Q: What does HSEsol give for PdGa (space group Pm-3m, No. 221) (remark: without LO-TO splitting)?
A: The top zone-centre optical mode is 156 1/cm.

Task: estimate the optPBE-vdW result for Hf3Cu (space group P4/mmm, No. 123) (fixed Hf3Pd cell) (remark: without LO-TO splitting).
Answer: top zone-centre optical mode 148 1/cm

Q: What does PET-MAD-S 1.6 (machine-learned potential) give for Ti2Si3C5 (space group P3m1, No. 156) (remark: without LO-TO splitting)?
A: The top zone-centre optical mode is 895 1/cm.

Task: estimate the PET-OMat-S (machine-learned potential) result for kesterite Ag2ZnSnTe4 (+2.25% (001) biaxial strain) (remark: without LO-TO splitting).
Answer: top zone-centre optical mode 165 1/cm

Q: What does DFT-PBEsol give for ordered Ga0.6Al0.4P (space group Imm2, No. 44) (remark: without LO-TO splitting)?
A: The top zone-centre optical mode is 444 1/cm.

Task: estimate the DFT-r2SCAN result for RbKCaSnO4 (space group P2/m, No. 10) ((001) biaxial strain, ε∥ = +3%, ε⊥ = 0) (remark: without LO-TO splitting).
Answer: top zone-centre optical mode 508 1/cm

Task: estimate the DFT-PBEsol result for Pb7Sn3 (space group C2/m, No. 12) (+1% (001) biaxial strain) (remark: without LO-TO splitting).
Answer: top zone-centre optical mode 83 1/cm

Task: estimate the PET-OMat-S (machine-learned potential) result for Sc3NiZn2 (space group P4/mmm, No. 123) (remark: without LO-TO splitting).
Answer: top zone-centre optical mode 242 1/cm

Q: What does MACE-MPA-0 (machine-learned potential) give for AlGeTe2 (space group R-3m, No. 166) (fixed InGeTe2 cell) (remark: without LO-TO splitting)?
A: The top zone-centre optical mode is 182 1/cm.

Q: What does DFT-r2SCAN give for NaFePb2O6 (space group R3, No. 146) (remark: without LO-TO splitting)?
A: The top zone-centre optical mode is 610 1/cm.

Task: estimate the DFT-r2SCAN result for In2N (space group I41/amd, No. 141) (remark: without LO-TO splitting).
Answer: top zone-centre optical mode 478 1/cm

Q: What does DFT-PBEsol give for beta-Cu2HgI4 (space group I-42m, No. 121) (+1.5% axial strain in the [001] direction) (remark: without LO-TO splitting)?
A: The top zone-centre optical mode is 151 1/cm.

Task: estimate the MACE-MPA-0 (machine-learned potential) result for Ba3LaC4 (space group I4/mmm) (remark: doubtful: it relaxed to a cell whose proportions differ from the given one's by over 8%; without LO-TO splitting).
Answer: top zone-centre optical mode 391 1/cm

Task: estimate the DFT-r2SCAN result for BaAuO2 (space group P63/mmc, No. 194) (applied [0001]–[11-20] shear of +1.12%) (remark: without LO-TO splitting).
Answer: top zone-centre optical mode 695 1/cm

Q: What does DFT-PBEsol give for Zr2NbCo2 (space group Immm, No. 71) (+2.4% (001) biaxial strain) (remark: without LO-TO splitting)?
A: The top zone-centre optical mode is 231 1/cm.

Q: What does DFT-HSE06 give for TiNb2Al2 (space group P4/mbm, No. 127) (remark: without LO-TO splitting)?
A: The top zone-centre optical mode is 475 1/cm.

Q: What does PET-OMat-S (machine-learned potential) give for Sc3Ga2Al2N7 (space group R-3m, No. 166) (remark: without LO-TO splitting)?
A: The top zone-centre optical mode is 692 1/cm.

Q: What does GFN1-xTB (tight binding) give for SiGe4C (space group P3m1, No. 156) (remark: without LO-TO splitting)?
A: The top zone-centre optical mode is 524 1/cm.

Q: What does DFT-PBEsol give for Ag2SnTeO6 (space group R3, No. 146) (remark: without LO-TO splitting)?
A: The top zone-centre optical mode is 597 1/cm.

Q: What does DFT-r2SCAN give for VTiSiC3 (space group P3m1, No. 156) (under 3 GPa pressure) (remark: without LO-TO splitting)?
A: The top zone-centre optical mode is 807 1/cm.

Q: What does PET-OMat-S (machine-learned potential) give for ScCoIr2B2 (space group Cccm, No. 66) (-2% (010) biaxial strain) (remark: without LO-TO splitting)?
A: The top zone-centre optical mode is 842 1/cm.

Q: What does PET-OMAD-S (machine-learned potential) give for Ta4Pt (space group Fmmm, No. 69) (remark: without LO-TO splitting)?
A: The top zone-centre optical mode is 171 1/cm.

Q: What does DFT-r2SCAN give for B19 WIr (space group Pmma) (-1.5% biaxial strain in the (010) plane) (remark: without LO-TO splitting)?
A: The top zone-centre optical mode is 201 1/cm.

Task: estimate the MACE-MPA-0 (machine-learned potential) result for Sr2N2Cl (space group C2/c, No. 15) (-1% (001) biaxial strain) (remark: without LO-TO splitting).
Answer: top zone-centre optical mode 1270 1/cm

Q: What does GFN1-xTB (tight binding) give for Zr2S (space group P63/mmc, No. 194) (ε = +1.5% along [0001], all other strain components zero) (remark: without LO-TO splitting)?
A: The top zone-centre optical mode is 145 1/cm.

Q: What does DFT-PBEsol give for Cd3ZnS3Te (space group P3m1) (remark: without LO-TO splitting)?
A: The top zone-centre optical mode is 315 1/cm.

Task: estimate the DFT-r2SCAN result for Cd4MgSeTe4 (space group I-4m2, No. 119) (remark: without LO-TO splitting).
Answer: top zone-centre optical mode 274 1/cm

Q: What does DFT-r2SCAN give for Lu3CuO6 (space group P-1, No. 2) (+3% axial strain in the [100] direction) (remark: without LO-TO splitting)?
A: The top zone-centre optical mode is 644 1/cm.

Q: What does SevenNet-l3i5 (machine-learned potential) give for CsRbLi2Se2 (space group P4mm) (remark: without LO-TO splitting)?
A: The top zone-centre optical mode is 313 1/cm.

Q: What does PET-OMat-S (machine-learned potential) give for NbPd4 (space group I4/m, No. 87) (-0.5% (001) biaxial strain) (remark: without LO-TO splitting)?
A: The top zone-centre optical mode is 192 1/cm.

Task: estimate the HSE06+D3(BJ) result for CuSiO3 (space group Pmma) (+3% uniaxial strain along [010]) (remark: not the ground state; without LO-TO splitting).
Answer: top zone-centre optical mode 1119 1/cm

Q: What does PET-OMat-S (machine-learned potential) give for Ni2Ag5 (space group C2/m) (remark: without LO-TO splitting)?
A: The top zone-centre optical mode is 185 1/cm.